{"compound": "TaN", "space_group": "P-6m2", "system": "Cd migration by the vacancy mechanism, on Ta's site, paired with a vacancy of Ta", "method": "optB86b-vdW on r2SCAN geometries", "remark": "not checked against measurements", "solute–vacancy binding energy (positive = attractive) [eV]": 0.74}